Computed values

| formula | symmetry | case | functional | remark | ΔEf [eV] |
|---|---|---|---|---|---|
| BaUO4 | Pbcm | neutral fluorine interstitial (F_i), 24-atom cell, μi = μi(pure element) | hybrid DFT (HSE06) | doubtful: it includes the strain energy of another functional's geometry | -0.63 |
| RuPt | P4/nmm | neutral ruthenium on the platinum site (RuPt), 36-atom supercell, Ru-rich conditions | DFT (PBEsol) | - | 0.27 |
| TaVPt14 | P4/mmm | neutral vanadium on the platinum site (site 5 of 5), 32-atom cell, μi = μi(pure element) | optPBE-vdW | doubtful: it includes the strain energy of another functional's geometry | -1.43 |
| In3AlN2As2 | Pm | neutral As-on-In antisite (site 2 of 6), 32-atom cell, from the pure elements | DFT-LDA | doubtful: it includes the strain energy of another functional's geometry | 0.88 |
| Pd7Cu4In | P-1 | neutral palladium vacancy (VPd) (site 2 of 4), 24-atom cell, μi = μi(pure element) | DFT (r2SCAN) | - | 1.32 |
| ordered PtSe1.5Te0.5 | P3m1 | neutral platinum vacancy (VPt) (site 2 of 4), 36-atom cell, μi = μi(pure element) | DFT (r2SCAN) | doubtful: it includes the strain energy of another functional's geometry | 2.22 |
| In5AlP4Sb2 | P3m1 | neutral phosphorus vacancy (VP) (site 1 of 4), 36-atom cell, μi = μi(pure element) | SevenNet-0 (machine-learned potential) | - | 1.13 |
| Ca6InO8 | Fm-3m | neutral oxygen vacancy (VO) (5-fold site), 30-atom cell, μi = μi(pure element) | MS-B86bl | doubtful: it includes the strain energy of another functional's geometry | 0.71 |
| GeSi13 | C2 | neutral silicon vacancy (VSi) (site 5 of 7), 56-atom supercell, Ge-rich conditions | hybrid DFT (HSE06) | doubtful: it includes the strain energy of another functional's geometry | 4.59 |
| Hf2CoCu3Al2 | P3m1 | neutral Al-on-Cu antisite (next to 3 Al, 1 Co, 3 Cu and 4 Hf), 32-atom cell, from the pure elements | hybrid DFT (HSE06) | doubtful: it includes the strain energy of another functional's geometry | -0.28 |
| ordered PdSe0.5S1.5 | Pc | neutral palladium vacancy (VPd) (site 2 of 2), 24-atom cell, μi = μi(pure element) | BEEF-vdW | doubtful: it includes the strain energy of another functional's geometry | 1.38 |
| SbTeI | C2/m | neutral tellurium on the antimony site (TeSb), 36-atom cell, μi = μi(pure element) | r2SCAN+D3(BJ) | - | 1.04 |
| BaAu2AgGa | I-4m2 | neutral gold vacancy (VAu), 25-atom cell, μi = μi(pure element) | r2SCAN+SOC | doubtful: it includes the strain energy of another functional's geometry | 0.71 |
| In2GaP2As | I-4m2 | neutral lithium interstitial (Li_i), 30-atom cell, μi = μi(pure element) | vdW-DF3-opt2 | doubtful: it includes the strain energy of another functional's geometry | 0.01 |
| Ir2Rh9Pt | P4/mmm | neutral rhodium vacancy (VRh) (site 4 of 4), 48-atom cell, μi = μi(pure element) | MACE-MPA-0 (machine-learned potential) | - | 1.74 |
| Sn8Ge2S9Se | P1 | neutral sulfur on the tin site (SSn) (site 5 of 8), 40-atom cell, μi = μi(pure element) | DFT (r2SCAN) | doubtful: it includes the strain energy of another functional's geometry | 1.57 |
| GaAl3P2As2 | Amm2 | neutral arsenic vacancy (VAs), 32-atom cell, μi = μi(pure element) | SOGGA | doubtful: it includes the strain energy of another functional's geometry | 3.59 |
| Ca2Sc2Sb2P | I4/mmm | neutral Ca vacancy, 35-atom cell, from the pure elements | DFT (PBEsol) | - | 1.60 |
| Hf5IrNi2 | Fmmm | neutral Ir-on-Ni antisite, 32-atom cell, from the pure elements | hybrid DFT (HSE06) | doubtful: it includes the strain energy of another functional's geometry | -1.31 |
| NaScAs2O7 | C2 | neutral oxygen vacancy (VO) (site 1 of 4), 33-atom cell, μi = μi(pure element) | r2SCAN+D3(BJ) | - | 3.04 |
| Ag15InSn4 | P4/mmm | neutral tin on the silver site (SnAg) (site 1 of 6), 40-atom cell, μi = μi(pure element) | DFT (r2SCAN) | doubtful | 0.48 |
| LaTlI | - | neutral lanthanum vacancy (VLa) in a sheet, 24-atom cell, μi = μi(pure element) | SevenNet-0 (machine-learned potential) | - | 1.67 |
| SnGe5 | Pmm2 | neutral germanium vacancy (VGe) (site 7 of 7), 24-atom supercell, Sn-rich conditions | DFT-LDA | - | 2.28 |
| Ti3TaC | C2/m | neutral titanium vacancy (VTi) (13-fold site), 30-atom cell, μi = μi(pure element) | hybrid DFT (HSE06) | doubtful: it includes the strain energy of another functional's geometry | 3.39 |
| InGa6Sb7 | R3m | neutral copper interstitial (Cu_i), 42-atom cell, μi = μi(pure element) | DFT (r2SCAN) | doubtful | 1.52 |
| Hf3PtSe8 | P-3m1 | neutral platinum on the selenium site (PtSe) (site 4 of 4), 48-atom cell, μi = μi(pure element) | HSE06+D3(BJ) | doubtful: it includes the strain energy of another functional's geometry | 2.21 |
| Pd2P | P31m | neutral palladium vacancy (VPd) (4-fold site), 27-atom supercell, P-rich conditions | DFT (PBEsol) | - | 0.16 |
| KSrRhH6 | F-43m | neutral H interstitial, 36-atom cell, from the pure elements | DFT-LDA | doubtful: it includes the strain energy of another functional's geometry | 1.24 |
| YCu6O8Cl | Fm-3m | neutral Cu vacancy, 32-atom cell, from the pure elements | DFT (r2SCAN) | - | 2.95 |
| Ir2Cu3Al5 | C2/m | neutral Al-on-Ir antisite, 30-atom cell, from the pure elements | hybrid DFT (HSE06) | doubtful: it includes the strain energy of another functional's geometry | 1.75 |
| Heusler ErAu2In | - | neutral indium vacancy (VIn), 32-atom cell, μi = μi(pure element) | DFT (PBEsol) | - | 1.87 |
| In3NPSb | Cm | neutral antimony on the phosphorus site (SbP) (site 2 of 2), 36-atom cell, μi = μi(pure element) | hybrid DFT (HSE06) | doubtful: it includes the strain energy of another functional's geometry | 0.85 |